With LDA, we obtain for 4H-silicon carbide ((0001)-plane biaxial strain: +2.25%) a length of lattice vector a of 3.135 Å, a lattice constant c of 9.993 Å, a ρ of 3.131 g cm⁻³, a mean NN distance of 1.889 Å, a shortest C–neighbor distance in the first coordination shell of 1.886 Å and a maximum distance from C to its first-shell neighbors of 1.911 Å. Experiment gives unstrained SiC (4H, P63mc) a = 3.081, c = 10.085 Å and a density of 3.21 g/cm³.